Task: estimate the transition-state theory on rev-vdW-DF2//r²SCAN+rVV10 result for SiHCl3 adsorbed on clean silicon (100) surface with p(2×2) ordering of buckled dimers (simulation cell cross-section 1.18 nm²) (remark: this method missed its lab check on desorption).
Answer: Arrhenius activation energy of molecular desorption at 250 °C 0.32 eV, decadic logarithm of the molecular desorption rate constant in s⁻¹ at 150 °C 11.9 and decadic logarithm of the molecular desorption rate constant in s⁻¹ at 250 °C 12.7

Q: What does scalar-relativistic r²SCAN give for an isolated pair of neutral Cl and Kr atoms (lowest electronic state found, the interaction energy over the bare nuclei's repulsion) (remark: not checked against measurements)?
A: The Coulomb screening function at an internuclear distance of 0.5 Å is 0.0682, the Coulomb screening function at an internuclear distance of 0.6 Å is 0.0461, the Coulomb screening function at an internuclear distance of 0.7 Å is 0.0333, the Coulomb screening function at an internuclear distance of 0.8 Å is 0.0250, the Coulomb screening function at an internuclear distance of 0.9 Å is 0.0189 and the Coulomb screening function at an internuclear distance of 1 Å is 0.0142.

Task: estimate the DFT-PBEsol result for S substituting for Si at the coincidence interface of tetragonal MoSi<sub>2</sub>(110) with N-terminated TiN(111) (interfacial solute density of one atom per 0.71 nm², 4:9 surface cells in coincidence at 0.1°, TiN side strained by 0.9% and 0.6%) (remark: the same calculation in r2SCAN missed its lab check; an idealized interface, with no sites tried inside the TiN; the fracture surfaces are metastable).
Answer: Rice-Wang ΔW<sub>sep</sub> per solute, solute retained on the cleaved MoSi<sub>2</sub> surface (< 0 embrittling) -2.16 eV

Q: What does TASK give for near-interfacial V_O defect containing 2 added F atoms, a-HfO<sub>2</sub> on a-InGa<sub>3</sub>Zn<sub>2</sub>O<sub>8</sub> (0.1 Å from interface 2 on the amorphous HfO<sub>2</sub> side) (remark: one site in one model; shallow levels aren't counted; includes a wider rearrangement of the stack)?
A: The stable charge state at the a-InGa<sub>3</sub>Zn<sub>2</sub>O<sub>8</sub> VBM is 2 e and the most stable charge state when E<sub>F</sub> lies at the CBM of a-InGa<sub>3</sub>Zn<sub>2</sub>O<sub>8</sub> is 0.00 e.

Task: estimate the r²SCAN on r²SCAN+rVV10 geometries result for a Ti atom (bonded to 4 N, and to Ru of the surface) of intact adsorbed Ti(NMe2)4 on clean Ru(0001) (θ = 0.99 nm⁻²).
Answer: net Bader charge of the titanium atom in the ground state 1.89 e, QTAIM charge of Ti in the presence of the core hole, including the hole's charge 1.53 e and adsorbate Bader electron gain in the core-hole state (overstates charge transfer) 1.08

Q: What does binary-encounter-Bethe (BEB) theory on Hartree-Fock orbitals with an ωB97M-V threshold give for gaseous C2H6 (name: ethane) (remark: not checked against measurements)?
A: The ⟨σ<sub>ion</sub> v⟩ for Maxwellian electrons at kT_e = 2 eV is 6.8e-17 m³/s, the ⟨σ<sub>ion</sub> v⟩ for Maxwellian electrons at kT_e = 3 eV is 7.7e-16 m³/s, the ⟨σ<sub>ion</sub> v⟩ for Maxwellian electrons at kT_e = 5 eV is 6.4e-15 m³/s and the ⟨σ<sub>ion</sub> v⟩ for Maxwellian electrons at kT_e = 10 eV is 3.9e-14 m³/s.

Q: What does HSE06 + Boltzmann transport with a constant mean free path give for YPt<sub>2</sub>Sn [P6<sub>3</sub>/mmc, No. 194] (cell and coordinates from the r²SCAN meta-GGA) (remark: not checked against measurements)?
A: The orbital MR (B ⊥ I, Bλ = 100 T nm, three-axis average) is 1.3 %, the orbital MR (B ⊥ I, Bλ = 1000 T nm, three-axis average) is 34 %, the three-axis-averaged longitudinal orbital magnetoresistance at Bλ = 100 T·nm is 0.95 % and the three-axis-averaged longitudinal orbital magnetoresistance at Bλ = 1000 T·nm is 25 %.

Q: What does DFT (LDA) give for anion-substituted WZ AlN ([As] = 4.17% of anions) (relaxed lattice, Al<sub>48</sub>N<sub>46</sub>As<sub>2</sub> simulation cell) (remark: the same calculation in r2SCAN+rVV10 missed its lab check)?
A: The ε<sub>∞</sub> perpendicular to c is 4.74 and the out-of-plane optical dielectric constant (parallel to c) is 5.05.

Task: estimate the transition-state theory on r²SCAN+rVV10 result for the reaction SiH3Me → SiH2Me* + H* (SiH3Me = methylsilane) on bare Si<sub>0.5</sub>Ge<sub>0.5</sub>(100) slab whose surface dimers are buckled with p(2×2) periodicity (10 Pa gas pressure, 1.22 nm² cell) (remark: this method missed its lab check on sticking probabilities; a lower path may exist; one random arrangement of the alloy; the product can fall back, so it assumes a further step that takes 1 s).
Answer: log10 of the site-normalised net rate (s⁻¹) at 150 °C, parallel reactions not considered 2.9, log10 of the site-normalised net rate (s⁻¹) at 250 °C, parallel reactions not considered 2.6, log10 of the site-normalised net rate (s⁻¹) at 350 °C, parallel reactions not considered 2.4 and log10 of the site-normalised net rate (s⁻¹) at 450 °C, parallel reactions not considered 1.6

Task: estimate the transition-state theory on ωB97M-V//r²SCAN+rVV10 result for the reaction [C2H3O2]* + Hf(OtBu)4 → OtBu* + [C2H3O2]Hf(OtBu)3 (Hf(OtBu)4 = tetrakis(tert-butoxo)hafnium) at a full inhibitor layer of acetic acid (bound by AcOH + NH2* → C2H3O2* + NH3; 4.3 per nm²) on a-Si<sub>3</sub>N<sub>4</sub> with an areal density of 4.3 per nm² for NH<sub>2</sub> and 4.3 per nm² for NH (10 Pa gas pressure, 1.16 nm² cell) (remark: not checked against measurements; a higher saddle may lie on the way; crowded by its periodic images; from a constrained structure, not a true saddle; its edge-sharing tetrahedra may be unusually reactive; one patch of a glass that a learned potential made; the slab has a lower form; with estimated vibrations).
Answer: log10 of the rate constant from the adsorbed state in s⁻¹ at 250 °C -14.8

Task: estimate the LDA on r²SCAN+rVV10 geometries result for the 180° domain wall on (11-20) in wurtzite Al0.667Yb0.333N (the armchair inversion boundary, one random arrangement of 240 sites) (remark: not checked against measurements).
Answer: domain wall energy 223 mJ/m²

Q: What does r²SCAN+rVV10 give for PhSH adsorbed on amorphous Al2O3 with 7.2 OH per nm² (not dissociated, surface concentration 0.90E14 cm-2) (remark: one small patch, and a learned potential made the glass; the surface is metastable, as it has a lower form)?
A: The energy cost of deforming the surface to its adsorbed geometry is 0.17 eV, the E<sub>def</sub>(adsorbate) is 0.02 eV, the ΔE<sub>int</sub> of the deformed adsorbate and slab is -1.25 eV and the nonlocal correlation contribution to the adsorption energy (dispersion) is -0.43 eV.